| crystal | case | theory | remark | result |
|---|---|---|---|---|
| amorphous SiO$_2$ surface at a coverage of 4.1 OH per nm² | N atom (in a molecule with no bond to the surface; bonded to H and 2 C) of intact adsorbed pyrrole, surface concentration Γ = 0.69 nm⁻² | r2SCAN+rVV10 | one small patch, and a learned potential made the glass; the surface is metastable, as it has a lower form | bond length N-H 1.01 Å; bond length N-C 1.36 Å; height above the adsorbate-free surface's top heavy atom -0.8 Å |
| gaseous N,N'-diisopropyl-N'',N''-dimethylguanidine (Hguan) | N atom (bonded to H and 2 C), isolated molecule | r2SCAN+rVV10 | - | bond length N-H 1.01 Å; shortest bond length N-C 1.40 Å; longest bond length N-C 1.47 Å |
| a-Si$_3$N$_4$ with 4.3 NH$_2$/nm² and 4.3 NH/nm² | surface N atom (bonded to 2 H and Si, and to Cl of the adsorbate; 0.9 Å below the adsorbate-free surface's top heavy atom) beside intact adsorbed Cl2, surface concentration Γ = 0.86 nm⁻² | r2SCAN+rVV10 | one small patch, and a learned potential made the glass; the surface is metastable, as it has a lower form | bond length N-H 1.02 Å; bond length N-Si 1.80 Å; bond length N-Cl (to the adsorbate) 2.10 Å |
| adsorbate-free Si(100) with buckled Si-Si dimers in a p(2×2) arrangement | N atom (bonded to H and 2 C) of intact adsorbed pyrrole, surface concentration Γ = 0.85 nm⁻² | r2SCAN+rVV10 | - | bond length N-H 1.02 Å; bond length N-C 1.47 Å; height above the adsorbate-free surface's top heavy atom 2.2 Å |
| pristine (001) facet of C54-type TiSi$_2$ | N atom (bonded to 2 H and N, and to Ti of the surface) of intact adsorbed N2H4, surface concentration Γ = 0.64 nm⁻² | r2SCAN+rVV10 | the thin slab distorts; the surface is metastable, as it has a lower form | bond length N-H 1.02 Å; bond length N-N 1.47 Å; bond length N-Ti (to the surface) 2.22 Å; height above the adsorbate-free surface's top heavy atom 2.3 Å |
| Ru(0001), with a full layer of H in fcc hollows | N atom (bonded to H, and to 3 Ru of the surface) of intact adsorbed NH, coverage 0.99 per nm² | r2SCAN+rVV10 | at best metastable, as a reacted form is lower; a bond of the surface opens | bond length N-H 1.02 Å; bond length N-Ru (to the surface) 2.00 Å; height above the adsorbate-free surface's top heavy atom 1.4 Å |